{"compound": "a-GaZnO (Ga:Zn = 5:1)", "system": "O atom (bonded to 3 Ga and 1 Zn; 3.34 Å from the defect) at an O vacancy holding two H (charge 0; as two H on metals; the missing O was bonded to 3 Ga; nearest metals Ga at 1.7 Å, Ga at 1.9 Å, Ga at 2.1 Å, Zn at 2.9 Å and Ga at 3.0 Å)", "method": "DFT (r2SCAN)", "remark": "not checked against measurements; a learned potential made the glass; with the core hole its sign may differ", "initial-state chemical shift of the O 1s binding energy from its mean in the defect-free film [eV]": -0.04, "initial-state oxygen 1s core-electron binding energy minus that of the same atom without the defect [eV]": 0.12}